1. tetragonal IrCoScSi2 in No. 119: r2SCAN meta-GGA permittivity at 633 nm (ε1) -3.7, permittivity at 633 nm (ε2) 18